Relaxed structures from a DFT study of an O vacancy near the interface of amorphous Y2O3 on amorphous SiO2

They can include metastable forms and reference structures, such as a clean host or a free molecule. Learned potentials proposed many of the starting structures, and made any amorphous part.

A periodic cell (O259Si70Y80, charge +2), relaxed in HSE06:
409
Lattice="11 11 0 -11 11 0 0 0 24.2653" pbc="T T T"
Y -9.811 11.941 0.018
Y 1.2 11.944 -0.002
Si 1.242 5.889 0.175
Si 1.227 16.9 0.158
Y -1.959 6.682 0.401
Y -1.925 17.709 0.398
O -0.225 5.292 0.532
Y -3.718 9.638 0.463
Y 7.281 9.659 0.505
O -0.602 13.276 0.543
O -0.23 16.28 0.521
O -0.618 2.276 0.556
Si -6.74 11.882 0.636
Si 4.258 11.885 0.643
O 1.31 7.424 0.724
O -4.064 7.545 0.665
O 6.965 7.564 0.682
O 1.258 18.433 0.712
O -2.295 11.256 1.02
O 2.384 5.153 1.063
Y -5.895 6.673 1.139
O -5.338 11.25 1.057
O 5.653 11.252 1.098
O 8.698 11.264 1.056
O 2.367 16.177 1.056
Y 5.143 6.67 1.167
O 5.514 15.569 1.202
O -5.458 15.573 1.254
O -1.871 8.575 1.418
O -1.851 19.584 1.489
O -7.197 8.353 1.713
O 3.27 12.596 1.75
O -3.042 14.059 1.729
O 7.924 14.061 1.684
O 3.833 8.337 1.759
O -7.709 12.566 1.773
O -10.24 11.078 1.937
O 0.762 11.093 1.913
Y -7.234 14.724 2.088
Y 3.748 14.751 2.066
Y -0.943 3.95 2.257
O -2.373 5.828 2.324
Y -0.928 14.959 2.256
O -2.362 16.817 2.304
O -4.16 9.652 2.621
Y -3.883 12.069 2.641
O 6.834 9.643 2.685
Y -0.89 9.983 2.739
Y 7.109 12.105 2.658
Y 2.094 7.054 2.834
Y 2.037 18.049 2.841
Y -0.874 21.005 2.834
Y -3.381 7.719 3.099
Y 7.686 7.718 3.087
O -5.431 13.674 3.122
O 5.543 13.698 3.109
Y -4.067 4.434 3.187
Y -4.048 15.417 3.222
O -5.132 6.435 3.265
O 5.929 6.469 3.313
Y -9.143 12.079 3.482
Y 1.841 12.099 3.453
O 0.477 2.87 3.566
Y -6.238 9.42 3.635
Y 4.76 9.411 3.649
O 0.443 13.849 3.581
O 3.353 5.19 3.662
O 0.705 8.6 3.683
O 3.297 16.169 3.667
O 0.554 5.749 3.83
O 0.656 19.587 3.785
O 0.5 16.737 3.872
O -2.134 11.526 3.959
O 8.83 11.535 3.996
O -2.206 3.822 4.333
O 3.242 10.715 4.346
O -1.986 8.75 4.414
O -2.18 14.903 4.444
O -7.667 7.907 4.474
O -7.738 10.715 4.454
O -4.979 11.344 4.467
O 5.987 11.388 4.494
O -2.04 19.75 4.519
O 3.378 7.922 4.599
Y -0.584 7.198 4.942
O -8.045 13.541 4.897
O 2.93 13.506 4.927
Y 1.699 4.349 5.032
Y -0.613 18.179 5.022
Y -1.028 2.083 5.107
Y -1.043 13.059 5.127
Y 1.692 15.335 5.074
Y 4.644 6.16 5.16
O -4.734 8.372 5.221
Y -5.921 13.159 5.186
Y 5.068 13.246 5.177
Y 4.58 17.203 5.152
Y -3.431 10.219 5.344
O -10.369 11.369 5.285
Y 1.88 9.38 5.369
Y 7.525 10.295 5.385
O 0.648 11.348 5.374
O -4.987 15.281 5.388
O 6.017 15.33 5.385
O 6.188 8.365 5.481
Y -9.078 9.331 5.45
O -1.828 6.256 6.404
O 0.512 3.04 6.549
Y -3.053 4.484 6.525
O 2.976 5.586 6.534
O 0.605 7.951 6.633
O -2.731 13.152 6.598
O 8.379 13.262 6.645
O 0.507 13.989 6.558
Y -3.075 15.414 6.553
O 3.023 16.418 6.555
O -2.101 17.485 6.556
O 0.691 18.746 6.636
Y -8.897 12.434 6.755
Y 2.154 12.377 6.763
O -6.706 12.481 7.184
O 4.357 12.53 7.183
Y 7.112 7.782 7.381
O -6.848 8.211 7.401
O -4.366 10.425 7.403
Y -4.662 8.028 7.468
O 2.432 10.211 7.45
O -8.904 10.369 7.531
O 6.753 10.628 7.465
O -4.266 5.939 7.984
Y 2.09 6.935 7.993
O -4.402 16.771 7.957
Y 2.376 17.987 7.985
Y 0.028 9.933 8.301
Y -1.154 6.736 8.398
O -2.024 8.91 8.409
Y -6.687 10.29 8.417
Y 4.581 10.466 8.409
Y -3.329 12.137 8.386
Y 7.731 12.316 8.434
O -2.055 19.804 8.381
Y 0.061 21.008 8.408
Y -0.923 17.679 8.482
Y -0.1 3.241 8.64
O -1.938 4.496 8.637
Y -0.069 14.209 8.641
O -1.892 15.497 8.594
O 0.806 5.355 8.731
O 0.889 16.295 8.742
Y 4.29 13.935 8.831
O 2.106 2.178 8.938
O -1.076 12.1 8.904
O 2.14 13.128 8.92
Y -6.7 13.85 8.859
O -1.066 1.134 8.983
O 0.511 8.1 9.203
O 5.848 8.628 9.229
O 0.609 19.136 9.196
O -4.468 13.865 9.267
O 6.488 13.976 9.314
O -5.142 8.778 9.522
Y -3.765 15.881 9.844
Y -3.758 4.978 9.86
O -6.393 12.059 9.939
O 4.657 12.1 9.89
O 2.757 6.997 10.166
Y -3.182 9.083 10.34
Y 7.753 9.107 10.28
O 3.327 9.743 10.291
O 0.74 10.61 10.301
O -2.453 17.852 10.318
O 2.776 17.987 10.298
O -2.396 6.882 10.372
O -7.769 9.731 10.351
O -10.293 10.626 10.409
O -3.247 11.238 10.468
O 7.714 11.256 10.471
O 3.599 4.146 10.607
O 3.624 15.144 10.62
Y 1.639 5.206 10.739
Y 1.648 16.2 10.736
Y 2.579 11.776 10.809
O 0.184 3.447 10.931
Y -8.443 11.796 10.877
O 0.192 14.39 10.922
O 5.502 5.966 11.029
Y 4.571 8.035 11.021
O -5.496 5.989 11.067
Y 1.329 8.617 11.092
Y -1.083 11.724 11.081
Y 1.353 19.6 11.133
Y -6.419 8.063 11.156
Y 9.888 11.718 11.152
O -0.066 17.493 11.403
O -0.005 6.521 11.507
Y -4.829 12.533 11.515
Y 6.166 12.61 11.523
O -1.227 9.479 11.631
O -1.305 20.432 11.552
Si 4.671 4.744 11.704
Si -1.589 6.412 11.714
Si 4.666 15.767 11.736
Si -1.642 17.383 11.66
O -2.248 4.921 11.883
O -2.267 15.881 11.851
O -2.69 13.284 12.039
O -5.278 14.594 12.029
O 8.308 13.321 12.052
O 5.7 14.627 12.129
O 6.421 9.048 12.279
O 0.827 1.466 12.394
O -4.561 9.065 12.38
O 0.863 12.429 12.372
Si 0.478 3.017 12.48
O 4.129 11.979 12.527
Si 0.493 13.976 12.473
O -6.869 11.948 12.582
O 3.078 8.337 12.726
O -7.921 8.412 12.812
Si -2.281 3.616 12.899
O 1.655 4.056 12.948
O 3.715 5.406 12.919
Si -2.28 14.579 12.881
O 3.685 16.442 12.922
O -2.07 18.321 12.927
O -2.052 7.362 12.96
O 1.647 15.043 12.951
Si -1.473 19.831 13.039
Si -1.443 8.867 13.109
O -0.776 3.355 13.433
O -0.773 14.319 13.413
O 0.045 8.71 13.741
Si 6.874 9.7 13.7
O 0.032 19.708 13.656
Si -4.105 9.719 13.789
O 8.515 9.846 13.782
O 6.24 11.246 13.765
Si 2.41 5.19 13.862
O -2.465 9.863 13.86
O -4.76 11.257 13.851
Si 2.378 16.203 13.854
O 1.371 6.44 14.004
Si -6.415 11.487 14.039
Si 4.583 11.469 13.967
O 1.327 17.45 13.968
O -3.181 4.042 14.142
O -3.182 15.016 14.122
Si 3.469 8.574 14.265
Si -7.543 8.619 14.355
O 4.116 10.022 14.432
O -6.908 10.066 14.572
Si 0.87 7.777 14.801
Si 0.831 18.793 14.765
O 4.463 7.439 14.876
O -6.546 7.475 14.946
O -4.424 8.885 15.138
O 6.566 8.866 15.051
O 4.127 12.472 15.138
O -4.181 6.274 15.205
O 2.168 8.597 15.226
O -6.879 12.535 15.171
O -4.177 17.259 15.168
O 2.117 19.592 15.261
O 2.691 4.744 15.368
O 2.667 15.783 15.365
Si -3.65 4.785 15.483
Si -3.649 15.77 15.458
Si 5.905 7.501 15.621
Si -5.094 7.514 15.677
O 0.093 4.224 15.972
O 0.09 15.224 15.97
O -0.006 7.544 16.118
O -4.873 14.921 16.06
O 6.123 14.928 16.065
O -0.09 18.599 16.06
Si 1.644 4.132 16.446
O 1.979 13.546 16.376
Si 1.644 15.108 16.427
O 1.978 2.57 16.475
O -2.406 4.803 16.528
Si 3.347 12.723 16.532
O -2.406 15.806 16.502
Si -7.644 12.754 16.58
O -1.617 2.297 16.851
Si -1.166 3.845 16.927
O -1.621 13.302 16.852
Si -1.173 14.85 16.919
O -5.218 7.475 17.308
O 5.775 7.486 17.252
O -8.127 11.399 17.299
O 2.85 11.391 17.282
O -4.122 12.683 17.311
O 6.875 12.677 17.291
Si 5.907 13.997 17.35
O 4.355 13.614 17.417
Si -5.075 14.012 17.365
O -6.628 13.633 17.47
Si -0.408 7.904 17.643
O -1.907 8.492 17.625
Si -0.418 18.914 17.616
O -1.929 19.467 17.662
O 1.738 4.925 17.858
Si -2.605 12.561 17.904
Si 8.388 12.555 17.894
O 1.755 15.84 17.869
O -6.83 9.336 18.007
O 4.17 9.341 17.977
O -4.201 9.703 18.108
O 6.791 9.699 18.098
O -2.053 11.071 18.126
O 8.937 11.064 18.125
Si 5.574 8.672 18.349
Si -5.419 8.681 18.381
O 0.528 8.958 18.436
O -0.257 17.552 18.417
O 0.506 19.974 18.422
O -0.652 4.056 18.458
O -0.326 6.557 18.488
Si -2.651 9.629 18.491
Si 8.335 9.626 18.504
O -0.675 15.068 18.453
Si -7.567 10.641 18.593
Si 3.434 10.641 18.572
O 6.32 14.832 18.675
O -4.633 14.861 18.673
Si 0.439 5.186 18.821
Si 0.45 16.167 18.803
O -6.534 11.654 19.302
O 4.466 11.667 19.267
O -2.629 13.302 19.348
O 8.356 13.303 19.334
O -8.633 10.16 19.702
O 2.392 10.152 19.699
Si 1.101 9.219 19.933
Si -3.83 14.214 19.925
Si 7.147 14.201 19.918
Si 1.077 20.223 19.923
O -5.394 8.443 19.989
O 5.592 8.416 19.959
O -2.498 9.254 20.069
O 8.473 9.27 20.089
O 0.872 16.236 20.345
O 0.89 5.235 20.356
O 1.379 7.825 20.731
Si -6.002 12.141 20.736
Si 4.989 12.126 20.716
O -4.866 13.283 20.729
O 6.134 13.259 20.739
O 1.368 18.826 20.713
O 0.063 10.072 20.843
O 0.034 21.06 20.847
O -3.289 4.373 20.851
O -3.263 15.375 20.87
O 3.273 17.044 21.038
O 3.289 6.054 21.057
Si 1.708 6.311 21.247
Si 1.693 17.311 21.231
O -2.633 6.891 21.325
O 5.646 10.807 21.338
O -2.623 17.898 21.343
Si -5.515 9.223 21.434
Si 5.458 9.196 21.407
O -5.33 10.835 21.375
Si -2.688 8.496 21.46
Si 8.287 8.503 21.476
O 3.752 12.76 21.531
O -5.14 6.088 21.647
O -7.236 12.779 21.551
O 5.873 6.081 21.653
Si -3.591 5.652 21.78
Si -3.576 16.653 21.797
Si 4.379 5.793 22.222
O 4.182 8.835 22.217
O -4.069 8.898 22.233
O 6.893 8.88 22.233
Si 4.364 16.783 22.203
O -6.778 8.854 22.26
Si -0.304 10.024 22.422
Si -0.322 21.029 22.43
O -6.6 15.184 22.547
O 4.406 15.168 22.517
O -1.541 8.924 22.557
O -1.575 19.943 22.584
O 1.326 6.078 22.796
Si -7.351 13.768 22.826
Si 3.654 13.754 22.804
O 1.302 17.084 22.78
O -0.813 11.447 23.044
O 10.178 11.45 23.063
O -3.231 5.26 23.302
O 1.001 9.771 23.287
O -3.225 16.273 23.325
O 0.987 20.775 23.285
O -2.982 12.89 23.352
O 7.996 12.853 23.355
O 2.22 2.716 23.471
O 2.229 13.72 23.455
O 4.007 17.6 23.524
O 4.052 6.616 23.55
Y -8.147 8.73 23.928
Y 2.865 8.721 23.929
O 4.745 13.167 23.945
O -6.26 13.196 23.974
O -7.733 10.909 24.128
O 3.28 10.891 24.145
Y -4.185 14.425 24.135
Y 6.794 14.416 24.098
Si -1.745 12.336 24.168
Si 9.239 12.334 24.186

A periodic cell (O259Si70Y80, charge +1, net moment 1 μB), relaxed in HSE06:
409
Lattice="11 11 0 -11 11 0 0 0 24.2653" pbc="T T T"
Y -9.807 11.95 0.005
Y 1.2 11.952 0.007
Si 1.236 5.893 0.171
Si 1.213 16.898 0.16
Y -1.957 6.698 0.415
Y -1.965 17.705 0.443
O -0.61 2.282 0.545
O -0.232 5.297 0.527
Y 7.278 9.65 0.495
Y -3.712 9.651 0.481
O -0.249 16.297 0.534
Si -6.737 11.892 0.629
Si 4.256 11.896 0.622
O -0.599 13.284 0.552
O 1.301 7.429 0.715
O -4.058 7.557 0.659
O 6.941 7.554 0.68
O 1.271 18.434 0.703
O -2.295 11.27 1.033
O 8.689 11.276 1.01
O 2.378 5.154 1.054
Y -5.884 6.683 1.146
O -5.332 11.271 1.058
O 5.66 11.276 1.06
O 2.349 16.16 1.051
Y 5.123 6.673 1.179
O 5.506 15.577 1.204
O -5.474 15.573 1.251
O -1.867 8.586 1.445
O -1.874 19.594 1.475
O -3.076 3.076 1.677
O -7.192 8.36 1.712
O 3.826 8.362 1.735
O 3.268 12.593 1.736
O -3.049 14.08 1.734
O -7.713 12.578 1.758
O -10.223 11.072 1.913
O 0.771 11.086 1.915
Y -7.245 14.734 2.101
Y 3.743 14.75 2.076
Y -0.944 3.962 2.259
O -2.381 5.836 2.328
Y -0.929 14.984 2.292
O -2.376 16.85 2.366
O -4.169 9.655 2.626
O 6.824 9.663 2.643
Y 7.109 12.11 2.631
Y -3.884 12.083 2.654
Y 2.082 7.064 2.833
Y -0.876 9.993 2.774
Y 2.046 18.051 2.83
Y -0.872 21 2.798
Y -3.377 7.729 3.121
O -5.439 13.682 3.127
O 5.54 13.701 3.101
Y -4.073 4.438 3.191
Y 7.631 7.75 3.155
Y -4.065 15.435 3.233
O -5.13 6.445 3.271
O 5.889 6.457 3.317
Y -9.147 12.074 3.469
Y 1.845 12.09 3.466
O 0.46 2.853 3.553
Y -6.236 9.422 3.645
O 0.442 13.848 3.58
O 3.319 5.191 3.663
O 0.712 8.61 3.714
Y 4.772 9.43 3.658
O 3.295 16.187 3.658
O 0.522 5.744 3.803
O 0.487 16.728 3.837
O 0.673 19.583 3.753
O 8.846 11.549 3.938
O -2.146 11.527 3.967
O -2.209 3.825 4.342
O -1.984 8.759 4.437
O -7.744 10.715 4.446
O 3.263 10.734 4.408
O -2.186 14.893 4.433
O -7.664 7.911 4.474
O 3.372 7.923 4.529
O -4.982 11.353 4.478
O 6.008 11.394 4.47
O -1.987 19.8 4.476
O -8.057 13.532 4.883
O 2.936 13.532 4.896
Y 1.671 4.338 5.017
Y -0.579 7.197 4.953
Y -0.626 18.184 4.983
Y -1.041 2.068 5.094
Y -1.048 13.058 5.128
Y 1.682 15.341 5.055
Y 4.588 6.181 5.195
O -4.728 8.378 5.23
Y -5.929 13.175 5.189
Y 5.069 13.227 5.172
Y 4.573 17.205 5.16
O 6.321 8.401 5.304
O -10.374 11.36 5.275
O 0.641 11.363 5.315
Y -9.092 9.332 5.432
Y 1.912 9.367 5.411
Y -3.435 10.23 5.366
Y 7.564 10.322 5.365
O -5.002 15.295 5.402
O 6.009 15.326 5.378
O -1.845 6.248 6.402
O 0.484 3.012 6.541
Y -3.057 4.459 6.517
O 2.915 5.493 6.513
Y -3.078 15.446 6.545
O 2.99 16.439 6.533
O -2.118 17.496 6.496
O 0.636 7.899 6.632
O -2.737 13.159 6.605
O 8.295 13.175 6.59
O 0.494 14.006 6.553
O 0.662 18.762 6.62
Y -8.899 12.429 6.745
Y 2.13 12.409 6.756
O -6.708 12.482 7.178
O 4.336 12.509 7.17
Y 6.966 7.864 7.389
O -6.836 8.193 7.401
O -4.367 10.431 7.422
O 6.704 10.53 7.44
Y -4.642 8 7.472
O 2.232 10.324 7.501
O -8.902 10.359 7.519
O -4.298 5.894 7.971
Y 2.175 6.928 7.983
O -4.367 16.801 7.981
Y 2.355 17.996 7.973
Y 0.064 9.944 8.326
Y -1.109 6.725 8.385
O -2.036 8.87 8.4
Y -6.675 10.276 8.406
Y 4.511 10.353 8.389
Y -3.329 12.151 8.396
Y 7.693 12.241 8.412
Y -0.97 17.701 8.421
O -2.093 19.8 8.374
Y 0.052 21.005 8.383
Y -0.094 3.23 8.636
O -1.943 4.466 8.608
Y -0.076 14.223 8.642
O -1.896 15.505 8.571
O 0.814 5.32 8.743
O 0.868 16.312 8.734
Y 4.292 13.885 8.839
O -1.085 1.113 8.943
O 2.107 2.174 8.929
O -1.077 12.108 8.92
O 2.131 13.156 8.932
Y -6.703 13.849 8.854
O 0.54 8.086 9.197
O 0.58 19.135 9.19
O 5.899 8.654 9.342
O -4.472 13.871 9.31
O 6.5 13.923 9.329
O -5.137 8.754 9.519
Y -3.753 4.949 9.841
Y -3.747 15.902 9.841
O 4.645 12.05 9.882
O -6.392 12.052 9.926
O 2.754 6.958 10.221
Y -3.171 9.069 10.32
Y 7.787 9.079 10.324
O -7.765 9.723 10.344
O 3.303 9.701 10.278
O 0.732 10.595 10.336
O -2.4 17.844 10.331
O 2.773 17.99 10.281
O -2.389 6.854 10.358
O -10.289 10.635 10.377
O -3.245 11.229 10.471
O 7.735 11.239 10.471
O 3.606 4.112 10.625
O 3.632 15.142 10.611
Y 1.635 5.174 10.729
Y 1.654 16.197 10.714
Y 2.577 11.751 10.804
O 0.17 3.388 10.94
Y -8.438 11.787 10.866
O 0.181 14.405 10.923
O 5.513 5.933 11.049
Y 4.577 8.006 11.031
O -5.481 5.973 11.069
Y -6.418 8.049 11.149
Y 1.339 8.581 11.096
Y -1.086 11.716 11.09
Y 9.895 11.729 11.126
Y 1.346 19.6 11.117
O -0.006 6.494 11.507
Y -4.829 12.539 11.506
Y 6.167 12.583 11.503
O -0.02 17.495 11.46
O -1.242 9.461 11.625
O -1.262 20.45 11.589
Si 4.67 4.718 11.726
Si -1.59 6.389 11.705
Si 4.675 15.752 11.73
Si -1.601 17.381 11.679
O -2.245 4.896 11.879
O -2.242 15.884 11.868
O -2.687 13.286 12.044
O 8.303 13.3 12.058
O -5.301 14.567 12.102
O 5.695 14.6 12.127
O 6.429 9.034 12.318
O 0.847 1.437 12.416
O -4.565 9.048 12.382
O 0.874 12.435 12.362
Si 0.48 2.983 12.493
O 4.133 11.945 12.527
Si 0.499 13.98 12.465
O -6.865 11.927 12.572
O 3.091 8.347 12.743
O -7.922 8.401 12.812
Si -2.281 3.594 12.899
O 3.707 5.4 12.926
Si -2.267 14.576 12.887
O 1.655 15.044 12.943
O 3.7 16.434 12.921
O -2.053 18.33 12.933
O 1.644 4.042 12.954
O -2.054 7.339 12.951
Si -1.45 8.846 13.1
Si -1.453 19.839 13.068
O -0.78 3.323 13.441
O -0.762 14.304 13.419
O 0.04 8.698 13.734
Si 6.883 9.696 13.729
O 0.043 19.707 13.697
Si -4.106 9.707 13.785
O 8.524 9.84 13.813
O 6.243 11.24 13.791
Si 2.391 16.195 13.849
Si 2.401 5.181 13.86
O -2.465 9.844 13.859
O -4.754 11.248 13.851
O 1.363 6.431 14.007
Si -6.41 11.474 14.029
Si 4.586 11.461 13.975
O 1.346 17.442 13.991
O -3.176 4.035 14.142
O -3.161 15.017 14.133
Si 3.474 8.576 14.282
Si -7.537 8.609 14.352
O 4.114 10.024 14.472
O -6.899 10.055 14.57
Si 0.866 7.772 14.798
Si 0.848 18.782 14.785
O 4.467 7.438 14.895
O -6.538 7.463 14.942
O -4.421 8.881 15.141
O 6.572 8.867 15.085
O 4.118 12.481 15.132
O -4.174 6.27 15.204
O 2.163 8.588 15.232
O -6.883 12.524 15.16
O -4.17 17.258 15.178
O 2.134 19.584 15.276
O 2.688 4.739 15.368
O 2.68 15.758 15.358
Si -3.647 4.778 15.479
Si -3.642 15.769 15.463
Si 5.91 7.497 15.636
Si -5.089 7.508 15.675
O 0.093 4.22 15.974
O 0.092 15.221 15.965
O -0.014 7.548 16.116
O -4.868 14.918 16.058
O 6.124 14.925 16.063
O -0.069 18.572 16.08
Si 1.644 4.125 16.445
O 1.975 13.545 16.4
Si 1.646 15.11 16.424
O 1.977 2.561 16.47
O -2.407 4.797 16.53
Si 3.347 12.723 16.531
O -2.404 15.803 16.516
Si -7.645 12.745 16.569
O -1.617 13.297 16.848
O -1.613 2.293 16.856
Si -1.165 3.842 16.928
Si -1.167 14.845 16.918
O -5.214 7.469 17.307
O 5.779 7.473 17.268
O -8.128 11.393 17.293
O 2.857 11.386 17.278
O -4.121 12.68 17.309
O 6.877 12.678 17.295
O 4.358 13.61 17.418
Si -5.076 14.008 17.359
Si 5.909 13.997 17.35
O -6.628 13.626 17.457
Si -0.409 7.905 17.641
O -1.909 8.489 17.631
Si -0.417 18.905 17.624
O -1.923 19.473 17.651
O 1.741 4.915 17.858
Si -2.604 12.561 17.902
Si 8.39 12.557 17.899
O 1.753 15.864 17.856
O -6.825 9.332 17.999
O 4.17 9.332 17.978
O -4.2 9.702 18.106
O 6.792 9.696 18.094
O -2.053 11.071 18.128
O 8.936 11.066 18.132
Si -5.416 8.677 18.377
Si 5.575 8.669 18.354
O 0.522 8.964 18.437
O -0.281 17.547 18.439
O 0.513 19.964 18.422
O -0.651 4.058 18.459
O -0.317 6.558 18.483
Si -2.652 9.63 18.493
Si 8.336 9.624 18.5
O -0.659 15.056 18.45
Si -7.564 10.635 18.587
Si 3.436 10.636 18.57
O 6.321 14.835 18.674
O -4.641 14.857 18.669
Si 0.443 5.185 18.82
Si 0.452 16.169 18.803
O -6.531 11.651 19.291
O 4.473 11.658 19.264
O -2.628 13.309 19.342
O 8.359 13.312 19.335
O -8.625 10.15 19.697
O 2.389 10.154 19.695
Si 1.096 9.224 19.934
Si -3.833 14.216 19.922
Si 7.147 14.207 19.919
Si 1.081 20.22 19.923
O -5.393 8.441 19.985
O 5.595 8.422 19.962
O -2.5 9.261 20.072
O 8.475 9.26 20.08
O 0.884 16.23 20.341
O 0.893 5.236 20.353
O 1.372 7.828 20.728
Si -6.003 12.14 20.729
Si 4.988 12.127 20.713
O -4.862 13.276 20.723
O 6.136 13.257 20.732
O 1.355 18.825 20.719
O 0.06 10.079 20.846
O 0.039 21.07 20.834
O -3.297 4.382 20.852
O -3.27 15.38 20.864
O 3.271 17.065 21.04
O 3.288 6.064 21.053
Si 1.706 6.315 21.246
Si 1.689 17.311 21.236
O -2.635 6.898 21.32
O 5.641 10.812 21.346
O -2.623 17.897 21.345
Si -5.519 9.22 21.432
Si 5.46 9.199 21.411
O -5.337 10.833 21.369
Si -2.691 8.502 21.463
Si 8.292 8.502 21.474
O -7.238 12.783 21.535
O 3.749 12.773 21.513
O -5.143 6.099 21.65
O 5.872 6.09 21.651
Si -3.593 5.662 21.784
Si -3.58 16.655 21.8
Si 4.377 5.8 22.22
O -6.786 8.849 22.249
O 4.183 8.832 22.216
O -4.074 8.901 22.232
O 6.898 8.884 22.229
Si 4.36 16.796 22.206
Si -0.306 10.032 22.427
Si -0.318 21.04 22.418
O -6.601 15.187 22.529
O 4.394 15.18 22.501
O -1.545 8.932 22.56
O -1.569 19.954 22.569
O 1.319 6.077 22.791
Si -7.351 13.773 22.812
Si 3.642 13.766 22.789
O 1.293 17.07 22.779
O 10.186 11.466 23.037
O -0.816 11.453 23.05
O -3.233 5.275 23.305
O 0.998 9.776 23.288
O 8.02 12.905 23.322
O -3.232 16.268 23.325
O 0.991 20.783 23.272
O 2.219 2.723 23.448
O -2.98 12.897 23.357
O 2.214 13.723 23.43
O 4.043 6.615 23.549
O 4.007 17.605 23.532
Y -8.146 8.735 23.931
Y 2.866 8.729 23.933
O 4.735 13.186 23.929
O -6.259 13.197 23.955
O -7.723 10.913 24.12
O 3.28 10.904 24.119
Y -4.19 14.426 24.147
Y 6.792 14.428 24.099
Si -1.743 12.347 24.179
Si 9.244 12.353 24.159
